According to transition-state theory on optB88-vdW//r2SCAN+rVV10 (no better than guessing on published processes), the initial uptake of MoO2Cl2 after the inhibitor 3-hexyne (100 Pa; a full layer wherever it stays) on bare TiN(100) versus amorphous HfO2 with 6.7 OH per nm² (precursor at 10 Pa) (remark: r2SCAN+rVV10 missed its lab check on sticking probabilities; first steps on ideal surfaces, not a film's selectivity; one patch of a glass that a learned potential made; this approach missed its lab check on selectivity; uptake on TiN(100) is rough) has a log10 of the uptake rate on TiN(100) over that on HfO2 (250 °C) of 0.0 and a log10 of the uptake rate on TiN(100) over that on HfO2 (400 °C) of 0.0.